Calculated properties

Compound & Symmetry & Functional & Average Sn-site bond length (3 nearest neighbors) [Å] \\
\hline
SnH3BCl5NSi & P2_1/m & r²SCAN+D3(BJ) & 1.690 \\